Simulation summary

According to CAM-B3LYP, Ag2S4SnZn [I-42m, No. 121] ((001) plane strained biaxially by +1%) has a calculated lowest direct bandgap of 4.043 eV, a ΔE vs. the undeformed cell of 0.979 meV per atom and an avg. in-plane stress (+ = tension) of 0.662 GPa. According to HSE06 hybrid DFT, S2SeZn3 [I-4m2, No. 119] ((100) plane strained biaxially by -0.5%) has a calculated lowest direct bandgap of 2.957 eV. At the GW (G0W0@PBEsol) level, Ba4O10Sn3 [I4/mmm, No. 139] shows a calculated lowest direct bandgap of 3.283 eV. At the B1WC level, Li2AgAuHfS4 [I222] shows a calculated lowest direct bandgap of 2.882 eV. At the r2SCAN0 level, AgAsBaSe3 [P21/m, No. 11] shows a calculated lowest direct bandgap of 1.685 eV. According to r2SCAN+D3(BJ)-ATM, CaGeSe4Zn [I-4, No. 82] has a calculated lowest direct bandgap of 2.318 eV. At the HSE06 hybrid DFT level, Cs2RbIrCl6 [Fm-3m] shows a calculated lowest direct bandgap of 3.626 eV. According to HSE06 hybrid DFT, Ag2CaS4Si [I-42m, No. 121] has a calculated lowest direct bandgap of 3.166 eV.